Simulation summary

At the PBE0-D3(BJ)//ωB97X-D3(BJ) level, an intermediate of the gas-phase ligand exchange Ta((CH3)3CN)(N(CH3)2)3 + BCl3 → Ta((CH3)3CN)(N(CH3)2)2Cl + BCl2N(CH3)2 (singlet, with both the reactant and the product bonds) (remark: not checked against measurements) shows a H_rel (298 K, separated reactants as zero) of -171.2 kJ mol⁻¹.
According to r2SCAN molecular dynamics, one impact of a neutral 25 eV Cl atom on free h-BN monolayer in vacuum (incident along the normal, on a line that passes 0.71 Å from B at the top and 0.73 Å from N at the top, slab at 0 K) (remark: not checked against measurements; an atom too slow to escape was removed all the same; one trajectory, not a mean) has a number of broken bonds remaining in the slab of 0.00.
According to G0W0@ωB97X-D3(BJ)//ωB97X-D3(BJ), gaseous Ru(CO)4(NMe3) (name: tetracarbonyl(trimethylamine)ruthenium) (remark: not checked against measurements) has a negative of the energy of occupied level 13 relative to vacuum, counted from the highest, degenerate levels grouped of 18.3 eV, a negative of the energy of occupied level 14 relative to vacuum, counted from the highest, degenerate levels grouped of 18.7 eV, a negative of the energy of occupied level 15 relative to vacuum, counted from the highest, degenerate levels grouped of 20.9 eV, a negative of the energy of occupied level 16 relative to vacuum, counted from the highest, degenerate levels grouped of 23.8 eV, a negative of the energy of occupied level 17 relative to vacuum, counted from the highest, degenerate levels grouped of 29.8 eV and a negative of the energy of occupied level 18 relative to vacuum, counted from the highest, degenerate levels grouped of 34.1 eV.
At the transition-state theory on r2SCAN+rVV10 level, the reaction Si-O + HBr → Si-Br + H-O of one molecule with one Si-O bond in amorphous SiO2 of ordinary density, built by bond switching (at one 1.64 Å bond picked for a low transition state, with the attacked Si bonded to 4 O, and the leaving O to 2 Si at an angle of 113° to the bond) (remark: not checked against measurements; the glass is a bond-switching model; the highest of 2 saddles; rough, as the saddle's unstable mode wasn't resolved; no tunnelling or back reaction) shows a log10(A/s⁻¹) at 900 °C (ZPE term included in A) of 11.7.
According to PBEsol on HSE06 geometries, interstitial H (charge -1; 1.3 Å into the amorphous SiO2 from the interface; nearest its centre are H at 0.0 Å, Si at 1.5 Å and H at 2.3 Å) in a stack of Si(110) with an overlayer of SiO2 (remark: atoms' shifts narrowly missed their lab check; one small model of the interface) has a change in initial-state Si 2p binding energy caused by the defect at one atom 1.5 Å from its centre of -0.65 eV, a change in initial-state O 1s binding energy caused by the defect at one atom 2.8 Å from its centre of -0.13 eV, a defect-induced O 1s BE shift without final-state effects (mean of 2 atoms 2.9 Å from the defect center, lower signed value of the 2 site types there) of -0.38 eV, an initial-state O 1s core-electron binding energy shift (ΔCEBE) induced by the defect on one atom lying 2.9 Å from its centre, the higher in value of 2 classes at that radius of -0.14 eV, a change in initial-state Si 2p binding energy caused by the defect at one atom 2.9 Å from its centre of -0.38 eV and a change in initial-state Si 2p binding energy caused by the defect at one atom 3.0 Å from its centre of -0.36 eV.
According to r2SCAN+rVV10 with HSE06 band edges, a gallium substitutional on bismuth in BiSbTe3 [P2/m, No. 10] (chemically ordered alloy) (remark: a further charge may be stable; a charge may not be stable; a lower state may be missing; this method missed its lab check) has a lower limit of the stable charge states of -2 e.
According to r2SCAN ΔSCF on r2SCAN+rVV10 geometries, a C atom (in C7H12HfNO; bonded to H, 2 C and Hf; one of 5 alike) of the adsorbed product of the step O-Hf(C5H5)(NMe2)2* + H2O → O-Hf(C5H5)(NMe2)(OH)* + HNMe2 (earlier: HfCp(NMe2)3 binds at O-H and loses NMe2 as HNMe2) on amorphous HfO2 surface with OH at an areal density of 6.7 nm⁻² (adsorbed at a surface density of 0.84 × 10¹⁴ per cm²) (remark: not checked against measurements; one small patch, and a learned potential made the glass; the product may have lower forms) has a C 1s chemical shift ΔE_b against C with H, 2 C and Hf neighbours in HfCp(NMe2)3 vapour of -0.66 eV, an initial-state part of the C 1s shift (relative to C bonded to H, 2 C and Hf in gaseous HfCp(NMe2)3) of 0.10 eV and a final-state shift ΔE_f of the C 1s level relative to C bonded to H, 2 C and Hf in gaseous (C5H5)Hf(NMe2)3 of -0.76 eV.
According to optB86b-vdW on r2SCAN geometries, a calcium substitutional on ruthenium in RuTi [Pm-3m, No. 221] (Δμ_i ≤ 0 and vacancy E_f ≥ 0 as the only bounds on the rich limits, no limits from other compounds) (remark: not checked against measurements; may not be converged with the cell's size) has a Ca impurity formation energy in the Ru-rich limit, referenced to bulk Ca of 4.41 eV and a Ca impurity formation energy in the Ti-rich limit, referenced to bulk Ca of 2.88 eV.
At the LAK on r2SCAN geometries level, an O atom (bonded to 3 Ga at 1.82 to 1.96 Å) in amorphous gallium-zinc oxide (5:1 Ga:Zn) (defect-free, melt-quenched sample 4) (remark: such values missed their lab check; a learned potential made the glass) shows a C_Q(¹⁷O) of 5.70 MHz.
According to r2SCAN+rVV10, the band of the symmetric N-H stretch of NH2 bonded to two Mo (one mode per cell) at the reacting site before the step NH2* → NH* + H* (earlier: NH2 is adsorbed alone) on clean Mo(110) (simulation cell of 1.1 nm²) (remark: such values missed their lab check in r2SCAN+rVV10) has a harmonic vibrational wavenumber ν̃ of 3409 cm^-1, a Morse estimate of the anharmonic vibrational wave number of 3240 cm^-1 and an ω_harm (D in place of H) of 2463 cm^-1.
According to DD-r2SCAN, a sulfur substitutional on carbon next to a titanium substitutional on silicon in 4H-silicon carbide (most stable geometry for each charge state) (remark: not checked against measurements) has an algebraically smallest eigenvalue of P_ij, the elastic dipole tensor, in the 0 charge state (positive if the crystal expands) of 14.7 eV, an intermediate eigenvalue of the elastic dipole tensor in charge state 0 (positive for lattice expansion) of 27.2 eV and a largest eigenvalue of the defect force-dipole tensor at charge 0 (positive when the defect expands the lattice) of 27.2 eV.
At the r2SCAN on HSE06 geometries level, Hf on Zr's site next to Si on Zr's site in monoclinic ZrO2 [P21/c] (charge -1, spin 1/2, about C1 symmetry, nucleus: O with 1 Si at 1.67 Å and 2 Zr at 2.12 to 2.20 Å, 1.67 Å from the atom with the most spin) shows an oxygen-17 quadrupole coupling constant (QCC) of -2.70 MHz and a ∫(ρ↑ − ρ↓) dV over the atom's Voronoi cell of 0.055 electrons.
According to GGA-PBEsol, the tetragonal (P42/nmc) phase of ZrO2 doped with Al on 12.5% of cation sites, with 3.12% of the O sites vacant for charge compensation (epitaxially strained to the (111) plane of the polar phase at -2% biaxial strain, in its own lowest-energy orientation, single Zr28Al4O62 SQS) (remark: not checked against measurements; the tetragonal cell is distorted, and is tetragonal only on average) has a mean electronic dielectric constant of 5.25.
At the r2SCAN-D4/SMD//B3LYP-D4 with no outer waters level, the binding of C10H12N2O8⁴⁻ to [Ca(H2O)9]²⁺ in water to give [Ca(C10H12N2O8)(H2O)2]²⁻ and 7 H2O (ligand, in any protonation state: ethylenediaminetetraacetate) (remark: the same calculation in ωB97M-V/SMD missed its lab check; the method's mean absolute error on like measurements is 10.1 log units) shows a log stability constant (log₁₀ K) at 25 °C of 34.6.
At the HSE06-D3(BJ)//r2SCAN+rVV10 level, the etch step (*Ge)GeHF2 + HF(g) + H2O(g) → *GeH + GeHF3(g) + H2O(g) (HF breaking the last Ge-Ge back bond, with H2O as the proton's relay) on Ge(111):H (1 H per top Ge) (in-plane cell area of 1.25 nm²) (remark: its k-points omit Γ, so the gap may be too wide) shows a calculated HOMO–LUMO gap of the thin slab before the step, including surface states of 1.82 eV, a highest occupied level of the slab relative to the vacuum level before reaction of -5.27 eV, a pre-reaction lowest unoccupied energy level of the slab with respect to vacuum of -3.45 eV, a calculated HOMO–LUMO gap of the thin slab at the transition state, including surface states of 1.83 eV, a calculated electronic gap of the thin product slab (surface states included, no gas-phase products present) of 1.82 eV and an E_HOMO − E_vac of the slab (after the step, any gaseous product desorbed) of -4.87 eV.
According to a mean-field microkinetic model on rev-vdW-DF2 (worse than guessing on published processes), thermal ALD of TiSi2 films on a (021)-oriented, Si-terminated C49-TiSi2 substrate (axes a < c < b) by successive exposures to Ti(C6H6)2 and Si3H8 (doses: 10 Pa for 2 s then 100 Pa for 10 s, with 5 s purges) (remark: this model missed its lab check; growth from the precursor alone may be false; the model has no sink for the precursor's carbon, so any that stays limits growth; no growth of TiSi2, with solid C favoured; that may be false, as this functional puts deposition too far uphill; the lack of growth may be false, as a ligand can't leave in the model) has a net Si growth per cycle at 200 °C of 0.00 atoms/nm², a net Ti growth per cycle at 200 °C of 0.00 atoms/nm², a net Si growth per cycle at 300 °C of 0.00 atoms/nm² and a net Ti growth per cycle at 300 °C of 0.00 atoms/nm².